DFT results

Crystal	Space group	Method	Result
La₂Os₂Ge₂C	#12	r²SCAN	nearest-neighbour bond length d(Os–C) 1.89 Å; nearest-neighbour bond length d(Os–Ge) 2.48 Å; nearest-neighbour bond length d(La–C) 2.80 Å
Ta2MnRu	Fm-3m	r²SCAN	nearest-neighbour bond length d(Ta–Mn) 2.69 Å; nearest-neighbour bond length d(Ta–Ru) 2.69 Å
Sc2FeAl3	R-3m	r²SCAN	nearest-neighbour bond length d(Fe–Al) 2.60 Å; nearest-neighbour bond length d(Sc–Al) 3.02 Å
Cu₅Se₂S₂	#8	r²SCAN	nearest-neighbour bond length d(Cu–S) 2.20 Å; nearest-neighbour bond length d(Cu–Se) 2.38 Å
SrIrAl4	Cmcm	r²SCAN	nearest-neighbour bond length d(Ir–Al) 2.42 Å; shortest Al–Al bond length 2.67 Å; nearest-neighbour bond length d(Sr–Al) 3.20 Å
TlCu₂AsBr₆	#148	r²SCAN+rVV10	nearest-neighbour bond length d(Cu–Br) 2.34 Å; nearest-neighbour bond length d(As–Br) 2.67 Å; nearest-neighbour bond length d(Tl–Br) 3.21 Å
Mg2Ru5SnSi2	P4/mbm	r²SCAN	nearest-neighbour bond length d(Ru–Si) 2.34 Å; nearest-neighbour bond length d(Ru–Sn) 2.67 Å; nearest-neighbour bond length d(Mg–Si) 2.80 Å
PTeCl₉	#46	r²SCAN+rVV10	nearest-neighbour bond length d(P–Cl) 1.94 Å; nearest-neighbour bond length d(Te–Cl) 2.38 Å
Sr₂Pd₆Sb₃	#189	r²SCAN	nearest-neighbour bond length d(Pd–Sb) 2.62 Å; nearest-neighbour bond length d(Sr–Pd) 3.24 Å
NaInGeTe4	I-4	r²SCAN+rVV10	nearest-neighbour bond length d(Ge–Te) 2.59 Å; nearest-neighbour bond length d(In–Te) 2.82 Å; nearest-neighbour bond length d(Na–Te) 3.12 Å
NaTl2CdCl5	Cmc21	r²SCAN+rVV10	nearest-neighbour bond length d(Na–Cl) 2.59 Å; nearest-neighbour bond length d(Cd–Cl) 2.61 Å; nearest-neighbour bond length d(Tl–Cl) 3.06 Å
Zr₂VTe₆	#12	r²SCAN+rVV10	nearest-neighbour bond length d(V–Te) 2.78 Å; nearest-neighbour bond length d(Zr–Te) 2.83 Å